DFT results

Crystal & Space group & System & Functional & Remark & ΔBE(B 1s) vs. defect-free bulk [eV] & ΔE$_B$(B 1s) due to final-state effects (vs. the pristine host) [eV] \\
\hline
h-boron nitride & P6$_3$/mmc, no. 194 & (Si$_{\mathrm{B}}$ + B$_{\mathrm{N}}$) complex, at the measured lattice, charge +1, atom: B with 2 B at 1.57 Å and 1 Si at 1.85 Å, part of the defect & r2SCAN ΔSCF & such values missed their lab check, which had only other elements; less sure, as charge may have moved towards the hole & -2.54 & -0.91 \\